Simulation summary

Ba3 Ge2 Si1 (Pnma) by DFT (r2SCAN) → V$_{zz}$(Si) -3.91 ×10²¹ V/m², EFG asymmetry parameter η at the Si site 0.58
Y2Au2Sn (P4/mbm) by DFT (r2SCAN) → imaginary part of the interband dielectric function at 0.5 eV 39, imaginary part of the interband dielectric function at 0.75 eV 48, imaginary part of the interband dielectric function at 1 eV 37, imaginary part of the interband dielectric function at 1.25 eV 29, imaginary part of the interband dielectric function at 1.5 eV 24, imaginary part of the interband dielectric function at 2 eV 23